{"formula": "In5P4Sb", "case": "(010) film, about 11 Å thick ({110} on the underlying cubic axes), with As for the outermost P", "xc": "TASK", "ionization potential [eV]": 4.70}
{"formula": "AuFrSe (100)", "sg": "Cmcm", "case": "14.6 Å thick film", "xc": "DFT-HSE06", "mean distance to the nearest neighbour [Å]": 2.852, "distance between the film's outermost nuclei [Å]": 11.19, "shortest distance between two atoms [Å]": 2.434}
{"formula": "Cs2InBiI6", "sg": "R-3", "case": "(10-10) surface, 7.7 Å film", "xc": "r²SCAN+D3(BJ)", "computed smallest direct gap [eV]": 1.739}
{"formula": "CuO6Pd3", "sg": "R3", "xc": "DFT (LDA)", "density of states within about 0.4 eV of the Fermi level [states/eV per atom]": 0.527}
{"formula": "ZnIn2MnO6", "sg": "R3", "case": "Pb substituting for In (site 1 of 2), 1 in 8", "xc": "DFT-PBEsol", "net spin moment of the cell [μB]": 11, "largest spin moment on one atom [μB]": 2.507}
{"formula": "Nb3Rh", "sg": "Pm-3n", "xc": "rev-vdW-DF2", "density of states within about 0.4 eV of the Fermi level [states/eV per atom]": 0.934}
{"formula": "GaLa2Ni2 (110)", "sg": "Cmmm", "case": "11.3 Å thick film", "xc": "r²SCAN+SOC", "work function [eV]": 2.41}
{"formula": "C3NY8", "sg": "R-3m", "xc": "r²SCAN+SOC", "density of states within about 0.4 eV of the Fermi level [states/eV per atom]": 0.686}
{"formula": "CdZnO2", "sg": "I-42d", "case": "Cu substituting for Zn, 1 in 8", "xc": "DFT-HSE06", "remark": "doubtful: it includes the strain energy of another functional's geometry", "substitution energy [eV]": 2.45}
{"formula": "Ti5WZn2 (100)", "sg": "I4/mmm", "case": "9.0 Å thick film", "xc": "DFT-r2SCAN", "mean distance to the nearest neighbour [Å]": 2.665, "distance between the film's outermost nuclei [Å]": 6.976, "shortest distance between two atoms [Å]": 2.593}
{"formula": "AgF8La2 (010)", "sg": "C2/m", "case": "11.3 Å thick film", "xc": "DFT-HSE06", "remark": "doubtful: it includes the strain energy of another functional's geometry", "surface energy [J/m²]": 0.37}
{"formula": "tin ditelluride", "sg": "R-3m", "case": "nanosheet, 2 layers thick", "xc": "HSE06+D3(BJ)", "computed band gap [eV]": 0.00}